Crystal; Symmetry; Method; Remark; Enthalpy of mixing ΔH_mix from the Fm-3m end members Mg2Ge and Zn2Ge [meV/atom]
Mg7ZnGe4; P-43m; r2SCAN meta-GGA; doubtful: the cell and its end members may not have kept one structure; 7.557